1. RuP4 (space group C2/c): PBE rigidity modulus 103 GPa, modulus of elasticity in tension 251 GPa
2. In3Rb2 (space group I4/mmm): r2SCAN rigidity modulus 12 GPa, modulus of elasticity in tension 31 GPa
3. Mg3BN3 (space group P63/mmc): r2SCAN rigidity modulus 41 GPa, modulus of elasticity in tension 110 GPa
4. TlHg2SbTe4 (space group P-3m1): r2SCAN+rVV10 rigidity modulus 10.8 GPa, modulus of elasticity in tension 29.6 GPa
5. Cs2N3Br (space group P4/mbm): r2SCAN+rVV10 rigidity modulus 10 GPa, modulus of elasticity in tension 26 GPa
6. AlBaSiN3 (space group Cc): r2SCAN rigidity modulus 113 GPa, modulus of elasticity in tension 276 GPa
7. CoRe6B2 (space group Pbcn): r2SCAN rigidity modulus 123 GPa, modulus of elasticity in tension 333 GPa
8. Tl4Cs2Se3 (space group C2/m): r2SCAN+rVV10 rigidity modulus 7 GPa, modulus of elasticity in tension 18 GPa
9. AlLi2B (space group F-43m): r2SCAN rigidity modulus 74 GPa, modulus of elasticity in tension 169 GPa
10. Pb2HfMoO6 (space group P-1): r2SCAN+U rigidity modulus 77 GPa, modulus of elasticity in tension 200 GPa
11. Cs2CuF6 (space group I4/mmm): r2SCAN+rVV10 rigidity modulus 7 GPa, modulus of elasticity in tension 19 GPa
12. AgP2 (space group P2_1/c): r2SCAN+rVV10 rigidity modulus 30 GPa, modulus of elasticity in tension 79 GPa
13. Al6ScGd (space group Fm-3m): r2SCAN rigidity modulus 70.8 GPa, modulus of elasticity in tension 166 GPa
14. SnIn2HgAu2 (space group R3m): r2SCAN rigidity modulus 14 GPa, modulus of elasticity in tension 39 GPa
15. RbTi(CO3)2 (space group R-3m): r2SCAN+rVV10 rigidity modulus 34 GPa, modulus of elasticity in tension 85 GPa
16. SnHgAg2Se4 (space group I222): r2SCAN+rVV10 rigidity modulus 13 GPa, modulus of elasticity in tension 34 GPa
17. NiB2O4 (space group C2/c): r2SCAN+rVV10 rigidity modulus 129 GPa, modulus of elasticity in tension 325 GPa
18. HgCmF5 (space group P63/mmc): r2SCAN rigidity modulus 32 GPa, modulus of elasticity in tension 87 GPa
19. Rh3EuB2H2 (space group Cmmm): r2SCAN rigidity modulus 75 GPa, modulus of elasticity in tension 199 GPa
20. Be4NbY2S (space group R-3m): r2SCAN rigidity modulus 80 GPa, modulus of elasticity in tension 192 GPa
21. In2SiF6 (space group Fm-3m): r2SCAN+rVV10 rigidity modulus 3.3 GPa, modulus of elasticity in tension 9.5 GPa
22. Au2Sr (space group Fd-3m): r2SCAN rigidity modulus 5 GPa, modulus of elasticity in tension 14 GPa
23. Ge3O4F4 (space group P2_1): r2SCAN+rVV10 rigidity modulus 31 GPa, modulus of elasticity in tension 76 GPa
24. BaPN2I (space group C222_1): r2SCAN+rVV10 rigidity modulus 35 GPa, modulus of elasticity in tension 86 GPa
25. Zr4GdC4N (space group P4/nmm): r2SCAN rigidity modulus 154 GPa, modulus of elasticity in tension 371 GPa
26. CoNiGe2 (space group P21/m): r2SCAN rigidity modulus 84 GPa, modulus of elasticity in tension 214 GPa
27. cubic perovskite PbRbCl3: r2SCAN rigidity modulus 10 GPa, modulus of elasticity in tension 25 GPa
28. CsZnPdF5 (space group Imma): r2SCAN+rVV10 rigidity modulus 15 GPa, modulus of elasticity in tension 40 GPa
29. Li2CoNi3Ge2 (space group P-4m2): r2SCAN rigidity modulus 70 GPa, modulus of elasticity in tension 181 GPa
30. InCuGeSe4 (space group I-4): r2SCAN+rVV10 rigidity modulus 20 GPa, modulus of elasticity in tension 52 GPa
31. spinel-type MoLi2O4: r2SCAN rigidity modulus 39.6 GPa, modulus of elasticity in tension 101 GPa
32. CdNaF3 (space group Pnma): r2SCAN rigidity modulus 20 GPa, modulus of elasticity in tension 54 GPa